Compound	Space group	Case	Functional	Remark	Specific surface energy [J m⁻²]
Fe4Co3PtNi2(010) surface	Amm2	3.6 Å thick	HISS	doubtful: it includes the strain energy of another functional's geometry	1.60